DFT results

[r2SCAN on HSE06 geometries] c-diindium trioxide, germanium–nitrogen complex (Ge(In)–N(O)), charge +3, spin 1/2, on the In site with 6 O at a mean 2.19 Å, about C1 symmetry, nucleus: In with 5 O at 2.09 to 2.17 Å, 3.03 Å from the atom with the most spin (remark: the isotropic part lacks core polarization): Fermi contact hyperfine parameter a of ¹¹⁵In = -20.7 MHz, anisotropic ¹¹⁵In hyperfine interaction constant b (A∥ = a + 2b) = 1.70 MHz